DFT results

formula; functional; average DOS within approximately ±0.4 eV of the Fermi level [states/eV per atom]
H-phase Ti2AlC; rMS-RPBEl; 0.380